Calculated properties

crystal  space group  system  method  remark  result
cubic rhodium aluminide  Pm-3m, No. 221  (110) facet, 16.8 Å thick slab, relaxed (1×1) surface cell, cleaved between planes 2.10 Å apart, both surfaces terminated by Rh and Al, topmost Al atom  r2SCAN  -  outward displacement from the bulk site 0.06 Å; lateral displacement from the bulk site 0.00 Å; Bader charge 1.62 e; shortest Al-Rh distance 2.583 Å
rhombohedral aluminium oxide  R-3c, No. 167  (11-20) facet, corundum-type, slab thickness 16.6 Å, 1×1 cell, relaxed, cut across a 0.54 Å interlayer spacing, O termination on both faces, for O at a depth of 1.54 Å from the outermost atom  r2SCAN  -  outward displacement from the bulk site 0.11 Å; lateral displacement from the bulk site 0.02 Å; Bader charge -1.69 e; shortest O-Al distance 1.862 Å
Fe  Im-3m  (110) surface, 15.8 Å slab, relaxed in the 1×1 cell, cut between atomic planes 1.97 Å apart, for the outermost Fe atom  PBEsol  -  outward displacement from the bulk site -0.01 Å; lateral displacement from the bulk site 0.00 Å; Bader charge -0.02 e; shortest Fe-Fe distance 2.412 Å; atomic magnetic moment 2.42 μB
TiN  Fm-3m  A step (close-packed, with a square microfacet) on the N-ended (111) surface, unreconstructed, one layer high, from the vicinal (113) surface with terraces 4.3 Å wide, lowest-energy edge termination in PBEsol at midway chemical potentials, whose least coordinated atom is N with 3 neighbours, with 0.33 fewer N atoms per period than the crystal and its terraces would have, for the Ti atom with 5 neighbours within 2.53 Å  PBEsol  -  outward displacement from the bulk site (normal to the vicinal surface) -0.10 Å; mean change in its bond lengths from the bulk -4.2 %; centre of its occupied d states (relative to the Fermi level) -3.79 eV
Rh  Fm-3m  A step (close-packed, with a square microfacet) on the (111) surface, unreconstructed, one layer high, from the vicinal (112) surface with terraces 6.2 Å wide, for the Rh atom with 7 neighbours within 3.20 Å  PBEsol  -  outward displacement from the bulk site (normal to the vicinal surface) -0.13 Å; mean change in its bond lengths from the bulk -1.8 %; centre of its occupied d states (relative to the Fermi level) -2.30 eV
tetragonal indium  I4/mmm, No. 139  (001) facet, body-centred tetragonal structure, 17.7 Å slab, relaxed in the 1×1 cell, cut between atomic planes 2.52 Å apart, for the In atom 2.47 Å below the outermost atom  r2SCAN  in r2SCAN the structure is unstable, or nearly so, even before it's strained  outward displacement from the bulk site -0.04 Å; lateral displacement from the bulk site 0.00 Å; Bader charge -0.06 e; shortest In-In distance 3.227 Å
trigonal Al<sub>3</sub>Pd<sub>2</sub>  P-3m1, No. 164  (0001) facet, D513 structure, 15.5 Å slab, relaxed in the 1×1 cell, cut between atomic planes 1.50 Å apart, with Al outermost on both sides, for the Al atom 1.63 Å below the outermost atom  r2SCAN  -  outward displacement from the bulk site 0.10 Å; lateral displacement from the bulk site 0.00 Å; Bader charge 1.72 e; shortest Al-Pd distance 2.551 Å
Ru  P63/mmc  kink in the close-packed steps (A and B in turn) on the (0001) surface, unreconstructed, from the vicinal (-1 4 -3 25) surface with kinks 9.4 Å apart and terraces 8.3 Å wide, mean of the A and B steps, mean over the Ru atoms with 7 neighbours within 3.15 Å  PBEsol  -  outward displacement from the bulk site (normal to the vicinal surface) -0.14 Å; mean change in its bond lengths from the bulk -2.5 %; centre of its occupied d states (relative to the Fermi level) -2.56 eV
cubic ruthenium aluminide  Pm-3m, No. 221  [011]-oriented step edge on the aluminum-terminated (100) face, unreconstructed, one layer high, from the vicinal (6 -1 1) surface with terraces 12.6 Å wide, third lowest-energy edge termination in PBEsol at midway chemical potentials, whose least coordinated atom is Al with 7 neighbours, with 1 fewer Al atom per period than the crystal and its terraces would have, for the Ru atom with 12 neighbours within 3.09 Å  PBEsol  -  outward displacement from the bulk site (normal to the vicinal surface) 0.07 Å; mean change in its bond lengths from the bulk -0.6 %; centre of its occupied d states (relative to the Fermi level) -2.24 eV
TiC  Fm-3m  (311) surface, 15.7 Å slab, relaxed in the 1×1 cell, cut between atomic planes 0.65 Å apart, with C outermost on one side and Ti on the other, on the side cut with C outermost, for the C atom 2.25 Å below the outermost atom  r2SCAN  may depend on the slab's thickness; r2SCAN probably overstates the clean faces' magnetism  outward displacement from the bulk site -0.01 Å; lateral displacement from the bulk site 0.01 Å; Bader charge -1.85 e; shortest C-Ti distance 2.036 Å; atomic magnetic moment 0.00 μB
hexagonal tungsten diselenide  P6<sub>3</sub>/mmc, No. 194  (0001) facet, 2H polytype, 26.3 Å slab, relaxed in the 1×1 cell, cut between atomic planes 3.25 Å apart, with Se outermost on both sides, for the outermost Se atom  r²SCAN+rVV10  -  outward displacement from the bulk site 0.00 Å; lateral displacement from the bulk site 0.00 Å; Bader charge -0.57 e; shortest Se-W distance 2.53 Å
MoSi2  -  step along [1-11] on the (110) surface, C11b structure, unreconstructed, one layer high, from the vicinal (2 1 -1) surface with terraces 5.9 Å wide, lowest-energy edge termination in PBEsol at midway chemical potentials, whose least coordinated atom is Si with 5 neighbours, stoichiometric, mean over the Si atoms with 8 neighbours within 3.13 Å  PBEsol  -  outward displacement from the bulk site (normal to the vicinal surface) -0.04 Å; mean change in its bond lengths from the bulk -0.8 %